Computed values

rSCAN gives the (110) surface of Cu4Zn (I4/m) (8.2 Å film) a density of states within about 0.2 eV of the Fermi level of 0.309 states/eV per atom. DFT-PBEsol gives the (10-10) surface of TiReSi (P-62m) (19.5 Å film) a density of states within about 0.2 eV of the Fermi level of 0.471 states/eV per atom. DFT-PBE gives a (101̄0) slab of CoZn (P6/mmm, #191) (7.1 Å thick layer) a density of states within about 0.2 eV of the Fermi level of 0.933 states/eV per atom, a spin polarisation near the Fermi level of -66.97 % and a largest spin moment on one atom of 1.559 μB. DFT-PBEsol gives a (110) slab of zinc-blende GaBi (11.2 Å thick layer) (remark: doubtful) a density of states within about 0.2 eV of the Fermi level of 0.053 states/eV per atom. vdW-DF predicts that a (112̄0) slab of AlB2-type HfB₂ (4.7 Å thick layer) has a density of states within about 0.2 eV of the Fermi level of 0.388 states/eV per atom. PBE+D3(BJ) gives TaS2 (R-3m) a density of states within about 0.2 eV of the Fermi level of 0.475 states/eV per atom and a mean Fermi velocity of 5.435 10⁵ m/s. DFT-PBE predicts that the (100) surface of VMoNi4 (C2/m) (8.4 Å film) has a density of states within about 0.2 eV of the Fermi level of 1.000 states/eV per atom. DFT-PBE predicts that a (101̄1) slab of hcp Y (5.4 Å thick layer) has a density of states within about 0.2 eV of the Fermi level of 2.314 states/eV per atom. DFT-PBEsol predicts that AuCuSn2 (P-3m1) has a density of states within about 0.2 eV of the Fermi level of 0.325 states/eV per atom, a mean Fermi velocity of 11.49 10⁵ m/s, a shear modulus (Hill average) of 32.18 GPa, a Young's modulus (Hill average) of 86.50 GPa, an elastic constant C11 of 122.2 GPa and an elastic constant C12 of 82.15 GPa. DFT (LDA) predicts that VMoN₂ (P3̄m1, #164) has a density of states within about 0.2 eV of the Fermi level of 0.483 states/eV per atom and a mean Fermi velocity of 4.882 10⁵ m/s. DFT-PBE gives Ta₂NbC₃ (Immm, #71) a density of states within about 0.2 eV of the Fermi level of 0.322 states/eV per atom. DFT-PBEsol gives a (001) slab of WMo (Imma, #74) (8.9 Å thick layer) a density of states within about 0.2 eV of the Fermi level of 0.856 states/eV per atom. DFT-r2SCAN predicts that the (100) surface of Ti8CN3 (Cmmm) (7.0 Å film) has a density of states within about 0.2 eV of the Fermi level of 0.840 states/eV per atom. DFT-r2SCAN predicts that a (010)-cut slab of PtNiSi₂ (slab thickness of about 12 Å, indexed in the ordered cell, Pt atoms nearest the surface replaced with Co) has a density of states within about 0.2 eV of the Fermi level of 0.376 states/eV per atom. DFT-PBE predicts that a (112̄0) slab of L11 PtCo (8.1 Å thick layer) has a density of states within about 0.2 eV of the Fermi level of 1.301 states/eV per atom, a spin polarisation near the Fermi level of -71.40 % and a largest spin moment on one atom of 2.042 μB. optB88-vdW predicts that a (001) slab of AuGa (Pnma, #62) (12.9 Å thick layer) (remark: doubtful) has a density of states within about 0.2 eV of the Fermi level of 0.322 states/eV per atom. DFT (LDA) gives an isolated sheet of NbSSe (P6₃mc, #186) (2 layers thick) a density of states within about 0.2 eV of the Fermi level of 0.908 states/eV per atom. DFT-PBEsol predicts that the (010) surface of TiMo (Cmmm) (7.0 Å film) has a density of states within about 0.2 eV of the Fermi level of 1.284 states/eV per atom. DFT-PBEsol predicts that a (001) slab of Ni₃Sn₂Bi₂ (C2/m, #12) (5.2 Å thick layer) has a density of states within about 0.2 eV of the Fermi level of 0.573 states/eV per atom. DFT-PBEsol predicts that a (010) slab of PtNiGe₂ (P2₁/m, #11) (5.4 Å thick layer) has a density of states within about 0.2 eV of the Fermi level of 0.542 states/eV per atom. DFT-PBE gives a (010) slab of Li₂Au₃Sn (C2/m, #12) (6.3 Å thick layer) (remark: doubtful: the k-mesh, or the interpolation on it, may be too coarse) a density of states within about 0.2 eV of the Fermi level of 0.224 states/eV per atom. DFT-r2SCAN gives CuAl₄ (Immm, #71) a density of states within about 0.2 eV of the Fermi level of 0.383 states/eV per atom. DFT (LDA) gives a (112̄0) slab of PtAg₃Cu₄ (R3m, #160) (5.4 Å thick layer) a density of states within about 0.2 eV of the Fermi level of 0.357 states/eV per atom. DFT (LDA) predicts that CuSb₂GaSe₅ (P3m1, #156) has a density of states within about 0.2 eV of the Fermi level of 0.197 states/eV per atom. DFT-PBE predicts that tetragonal rutile VO₂ has a density of states within about 0.2 eV of the Fermi level of 0.509 states/eV per atom, a spin polarisation near the Fermi level of 96.35 % and a largest spin moment on one atom of 0.833 μB. DFT (LDA) predicts that an isolated sheet of FeI₂ (P3̄m1, #164) (4 layers thick) has a density of states within about 0.2 eV of the Fermi level of 1.299 states/eV per atom, a spin polarisation near the Fermi level of -95.04 % and a largest spin moment on one atom of 3.377 μB. DFT-PBE gives a (100) slab of Ir₂B₃ (C2/m, #12) (10.5 Å thick layer) a density of states within about 0.2 eV of the Fermi level of 0.268 states/eV per atom. AM05 gives L12 TiCo₃ (Pm3̄m, #221) a density of states within about 0.2 eV of the Fermi level of 1.318 states/eV per atom, a mean Fermi velocity of 2.271 10⁵ m/s, a spin polarisation near the Fermi level of -45.79 % and a largest spin moment on one atom of 0.951 μB. DFT (LDA) gives B2 MgAu a density of states within about 0.2 eV of the Fermi level of 0.273 states/eV per atom and a mean Fermi velocity of 13.83 10⁵ m/s. DFT-PBE gives a (010) slab of TaNbN₂ (Pmc2₁, #26) (5.7 Å thick layer) a density of states within about 0.2 eV of the Fermi level of 0.418 states/eV per atom. revPBE gives the (010) surface of HfZrTiN3 (Imm2) (6.7 Å film) a density of states within about 0.2 eV of the Fermi level of 0.332 states/eV per atom. DFT-r2SCAN predicts that a (001) slab of Mg₄Ni₃ (C2/m, #12) (16.0 Å thick layer) has a density of states within about 0.2 eV of the Fermi level of 0.597 states/eV per atom.